{"compound": "Si5CGe4", "space_group": "Imm2", "method": "HSE06+D3(BJ)", "remark": "doubtful: the step to a band edge, which was taken from another method's bands, may not hold here", "theoretical band gap [eV]": 0.00}
{"compound": "orthorhombic BaCl2(0 1 0) surface", "system": "9.4 Å film", "method": "HSE06@PBE", "theoretical band gap [eV]": 6.26}
{"compound": "InGa2AlO6", "space_group": "R3", "method": "PBE0@PBE", "theoretical band gap [eV]": 5.08}
{"compound": "ZrTi3VN5(1 1 0) surface", "space_group": "I4mm", "system": "6.5 Å film", "method": "DFT-PBE", "theoretical band gap [eV]": 0.00}